Computed values

monoclinic La6As3Bi2Sb (C2/m) was studied in SevenNet-l3i5 (machine-learned potential), where its vt (polycrystal) equals 1.991 km/s and its Debye temperature from elastic constants equals 206.0 K.
Within PET-OMat-S (machine-learned potential), Rb4SbAsSn2H2 (Pm) is found to have a vt (polycrystal) of 1.418 km/s and a Debye temperature from elastic constants of 144.4 K.
rhombohedral Co6MnTi2As6 (R-3) was studied in SevenNet-l3i5 (machine-learned potential), where its vt (polycrystal) equals 1.667 km/s and its Debye temperature from elastic constants equals 230.8 K.
monoclinic PdCo5V4 (Cm) was studied in PET-OMat-S (machine-learned potential), where its vt (polycrystal) equals 2.717 km/s and its Debye temperature from elastic constants equals 397.4 K.
Within PET-OMAD-S (machine-learned potential), monoclinic InCu6Y6Ge2 (C2/m) is found to have a vt (polycrystal) of 2.170 km/s and a Debye temperature from elastic constants of 269.3 K.
Within PBEsol, orthorhombic CdBa2Sb2 (Cmc21) is found to have a vt (polycrystal) of 1.762 km/s and a Debye temperature from elastic constants of 175.8 K.
Within PBEsol, cubic Bi4Ni3CoZr4 (P-43m) is found to have a vt (polycrystal) of 2.349 km/s and a Debye temperature from elastic constants of 289.4 K.
Within r²SCAN, Sc4SbP2S (Cmmm) is found to have a vt (polycrystal) of 3.917 km/s and a Debye temperature from elastic constants of 475.1 K.
triclinic BiInRb2Br4Cl2 (P1) was studied in PET-MAD-S 1.6 (machine-learned potential), where its vt (polycrystal) equals 1.092 km/s and its Debye temperature from elastic constants equals 108.6 K.
Ba2Cu2SO3 (Fmmm) was studied in HSE06, where its vt (polycrystal) equals 2.689 km/s and its Debye temperature from elastic constants equals 343.3 K.
orthorhombic Ga2Al2PSb3 (Amm2) was studied in MACE-MPA-0 (machine-learned potential), where its vt (polycrystal) equals 2.472 km/s and its Debye temperature from elastic constants equals 272.3 K.
Within PET-OMat-S (machine-learned potential), monoclinic ordered Ni3Si3.5Ge0.5 (Pm) is found to have a vt (polycrystal) of 2.844 km/s and a Debye temperature from elastic constants of 403.1 K.